Computed values

According to DFT (r2SCAN), Ca3Mg3N4 (#5) has an average bond length from Ca to its 4 closest atoms of 2.376 Å and an average bond length from Mg to its 4 closest atoms of 2.289 Å.

At the DFT (r2SCAN) level, Ca2MgTe3 (#63) shows an average bond length from Ca to its 4 closest atoms of 3.119 Å.

At the DFT (r2SCAN) level, SrCa3Sb4N4 (Cm) shows an average bond length from Ca to its 4 closest atoms of 2.466 Å and an average bond length from Sr to its 4 closest atoms of 2.573 Å.

At the DFT (r2SCAN) level, CaMg2Te3 (Cmcm) shows an average bond length from Ca to its 4 closest atoms of 3.101 Å.